{"compound": "NbSi₂", "space_group": "No. 180", "system": "boron at an interstitial site (Bᵢ), p(B₂H₆) = p(H₂) = 1 bar, assuming no compound formation", "method": "PBEsol on rescaled r²SCAN geometries", "remark": "not checked against measurements", "log₁₀ solubility of B (B/host atomic ratio) at 100 °C": -6.7}